First-principles data

When the reaction O-AlMeCl* + O3 → O-AlCl(CH2-OOOH)* (oxidant's insertion; following O-H* + AlMe2Cl → O-AlMeCl* + CH4; the grafted Al is bonded to one O and two OH of the surface) on hydroxylated α-Al2O3(0001), with 15.3 bridging OH per nm² (1.37 nm² cell) is calculated with r2SCAN+rVV10, the new C-O bond length in the product is 1.48 Å and the new H-O bond length in the product is 0.99 Å.